Simulation summary

single-layer In2Se3 (α-In2Se3 prototype), at +1% biaxial strain, uniform polarization reversal at fixed lattice, starting with the fourfold metal below and sixfold above, s is the path length over all atoms by r²SCAN+rVV10 (remark: not checked against measurements) -> electrostatic potential discontinuity Δφ(s = 1.9 Å), upper vacuum minus lower -0.65 V, electrostatic potential discontinuity Δφ(s = 2.31 Å), upper vacuum minus lower -0.32 V, electrostatic potential discontinuity Δφ(s = 2.56 Å), upper vacuum minus lower 0.00 V